DFT results

compound; symmetry; system; method; remark; result
dimanganese boride (0 1 0) surface; Fddd, No. 70; film thickness 3.5 Å; DFT (PBEsol); doubtful; magnetic moment per atom 0.84 μB per atom
PtAu3; C2/m; neutral Au vacancy (site 2 of 3), 32-atom cell; WC; -; average DOS within approximately ±0.4 eV of the Fermi level 0.379 states/eV per atom
Sr3BaS4 (1 1 0) surface; P4/mmm, No. 123; film thickness 15.2 Å; PBEsol+D3(BJ); -; electron affinity 1.77 eV
Zn2PbCs2S4 (0 1 0) surface; C2/m, No. 12; film thickness 8.1 Å; DFT (PBEsol); -; electron affinity 2.40 eV
SnGaCo; F-43m, No. 216; Zn-on-Ga substitution, 1/8 substitution; DFT (r2SCAN); -; "lattice parameter a 5.876 angstrom; doped-site bond distance d_avg, averaged over the 4 nearest neighbours 2.578 angstrom; lattice volume change on a per-atom basis -0.071 %"
KTeOF3; P2_1, No. 4; vanadium-on-Te substitution, 1/4 substitution; hybrid DFT (HSE06); -; "calculated energy gap between occupied and unoccupied states 4.290 eV; total spin magnetic moment of the cell 1 μB; largest local spin magnetic moment μ_spin 0.783 μB"
TiHf7C8; C2/m, No. 12; Sc-on-Hf substitution (site 4 of 4), 1/14 substitution; DFT (r2SCAN); doubtful; substitution energy 1.10 eV
PdFr2Br6 (1 1 1) surface; Fm-3m, No. 225; film thickness 6.2 Å; DFT (PBEsol); -; VBM depth below vacuum 6.07 eV
silver tetrabromomercurate (1 0 1) surface; I-42m, No. 121; film thickness 5.4 Å; hybrid DFT (HSE06); -; VBM depth below vacuum 7.21 eV
GaB2P3; Cm, No. 8; Sn-on-P substitution (site 2 of 6), 1/12 substitution; PET-MAD-S 1.6 (machine-learned potential); -; substitution energy 2.58 eV
Ta3Nb5C4; P3m1; -; DFT (r2SCAN); -; average DOS within approximately ±0.4 eV of the Fermi level 0.329 states/eV per atom
AlZr4N2; Cmcm, No. 63; P-on-N substitution, 12.5% P-doped; hybrid DFT (HSE06); -; average DOS within approximately ±0.4 eV of the Fermi level 0.330 states/eV per atom
NpOI; P4/nmm, No. 129; two-dimensional crystal, 2-layer; rVV10; -; cleavage energy 0.36 J/m²
Sc4TiO4Se4; C2/m; (100) surface, 19.7 Å film; DFT (r2SCAN); -; "⟨dNN⟩ 2.228 angstrom; slab thickness between the outermost nuclei 18.51 angstrom; shortest interatomic contact 1.861 angstrom"
Hg3Cd5Se6Te2; P1, No. 1; neutral Se vacancy (site 1 of 6), 32-atom cell, μi = μi(pure element); vdW-DF-C09; doubtful: it includes the strain energy of another functional's geometry; E_f 2.23 eV
Sc4AsSbBi2; P2/m; P substituting for Bi (site 1 of 2), 1 in 8; DFT (r2SCAN); -; average DOS within approximately ±0.4 eV of the Fermi level 0.188 states/eV per atom
magnesium cyanamide (11-20) surface; R-3m, No. 166; film thickness 8.2 Å; hybrid DFT (HSE06); -; γ_surf 0.69 J/m²
BaO3 (0 1 0) surface; Aea2, No. 41; film thickness 14.3 Å; DFT (r2SCAN); -; VBM depth below vacuum 4.65 eV
ZnRh9Nb2; P4/mmm, No. 123; -; optB88-vdW; doubtful: it includes the strain energy of another functional's geometry; formation enthalpy -0.39 eV atom⁻¹
AlZn2AgO4; I-42m, No. 121; F-on-O substitution, 1/20 substitution; r2SCAN+D3(BJ)-ATM; -; substitution energy -0.06 eV
orthorhombic strontium hafnate; Pnma, No. 62; Ba-on-Sr substitution, 1/8 substitution; rev-vdW-DF2; doubtful: it includes the strain energy of another functional's geometry; substitution energy 0.16 eV
SnNi (10-10) surface; P6_3/mmc, No. 194; film thickness 13.6 Å; r2SCAN+rVV10; -; average DOS within approximately ±0.2 eV of the Fermi level 0.531 states/eV per atom
VNbS5; P2_1/m, No. 11; -; rVV10; -; formation enthalpy -0.97 eV atom⁻¹
CuNiLaSi2 (1 0 0) surface; P4/nmm, No. 129; film thickness 4.1 Å; DFT (r2SCAN); -; "⟨dNN⟩ 2.425 angstrom; slab thickness between the outermost nuclei 3.163 angstrom; shortest interatomic contact 2.250 angstrom"
Cd2CaCs2S4; C2/m, No. 12; -; DFT-LDA; doubtful: it includes the strain energy of another functional's geometry; formation enthalpy -1.27 eV atom⁻¹
WMo2ReS8; Cm; sheet, 2 layers; optB88-vdW; -; average DOS within approximately ±0.2 eV of the Fermi level 0.430 states/eV per atom
W3TaS5Se3; Cm, No. 8; neutral S vacancy (site 5 of 5), 24-atom cell, μi = μi(pure element); vdW-DF-cx; doubtful: it includes the strain energy of another functional's geometry; E_f 4.13 eV
Se; Cmcm; (001) surface, 11.3 Å film; HSEsol; doubtful; average DOS within approximately ±0.2 eV of the Fermi level 0.208 states/eV per atom
Ti2VGe6; C222; -; DFT (PBEsol); -; volume 15.0 Å3/atom
NiZrSi2 (0 0 1) surface; Cmcm, No. 63; film thickness 5.7 Å; HISS; -; calculated Eg 0.00 eV
PbBa2 (0 0 1) surface; Pnma, No. 62; film thickness 15.9 Å; rev-vdW-DF2; -; calculated Eg 0.00 eV
ZnCd2SeTe2 (1 0 0) surface; Cmc2_1, No. 36; film thickness 19.8 Å; DFT (PBEsol); -; γ_surf 0.27 J/m²